First-principles data

| Crystal | Method | Remark | Migration energy of the substitutional phosphorus–rhodium vacancy complex along [310] [eV] | Migration energy of the substitutional phosphorus–rhodium vacancy complex along [-130] [eV] | Phosphorus interstitial or interstitialcy migration barrier in the [310] direction [eV] |
|---|---|---|---|---|---|
| P diffusion along the Σ5 (001) twist grain boundary in fcc Rh | DFT-r2SCAN | this method missed its lab check | 0.88 | 0.88 | 1.12 |